DFT results

The Zn_Ti defect in dititanium carbide in No. 141 (1 in 16) was studied in PET-OMat-S (machine-learned potential), where its substitution energy equals 2.2 eV.
Within DFT (PBEsol), the Zn_Fe defect (site 4 of 4) in Fe4Co5Ni7 in No. 10 (1 in 8) is found to have a substitution energy of -0.1 eV.
The Pb_Al defect in hexagonal close-packed aluminium (1 in 48) was studied in r2SCAN+SOC (remark: doubtful), where its substitution energy equals 1.9 eV.
Within mBEEF, the Sc_Zr defect (14-fold site) in Zr3Sb4 in No. 139 (1 in 15) (remark: doubtful: it includes the strain energy of another functional's geometry) is found to have a substitution energy of 0.0 eV.
Within r2SCAN+rVV10, the Cr_Mo defect (site 1 of 3) in ordered W0.25Mo0.75S1.5Te0.5 in No. 156 (1 in 9) is found to have a substitution energy of 1.3 eV.
Within DFT (LDA), the Ga_Al defect in hexagonal caesium tetrafluoroaluminate (1 in 6) (remark: doubtful: it includes the strain energy of another functional's geometry) is found to have a substitution energy of 3.9 eV.
The P_B defect in molybdenum triboride in No. 166 (1 in 24) was studied in hybrid DFT (HSE06), where its substitution energy equals 2.0 eV.
Within hybrid DFT (HSE06), the Te_Ru defect in RuAl2 in No. 70 (1 in 8) (remark: doubtful: it includes the strain energy of another functional's geometry) is found to have a substitution energy of 7.0 eV.